When Y₂HfP₃ in #139 is calculated with r²SCAN+SOC (remark: doubtful: it includes the strain energy of another functional's geometry), the ΔH_f is -1.68 eV/atom.
When La3PAs2 in Immm is calculated with SevenNet-l3i5 (machine-learned potential), the ΔH_f is -1.61 eV/atom.
When ordered SrNa₂Se₀.₅S₁.₅ in #8 is calculated with SevenNet-0 (machine-learned potential), the ΔH_f is -1.48 eV/atom.
When HgZn2STeSe in Cm is calculated with optPBE-vdW (remark: doubtful: it includes the strain energy of another functional's geometry), the ΔH_f is -0.43 eV/atom.